| Compound | Space group | System | Functional | net unpaired spin on all copper atoms combined [electrons] | net unpaired spin on all magnesium atoms combined [electrons] | net unpaired spin on all oxygen atoms combined [electrons] | net unpaired spin on all silicon atoms combined [electrons] |
|---|---|---|---|---|---|---|---|
| alpha-quartz SiO2 | P3221 | Mg on Si's site next to interstitial Cu, charge +2, spin 3/2, about C1 symmetry | DD-PBE0 on HSE06 geometries | 0.84 | 0.00 | 2.18 | -0.02 |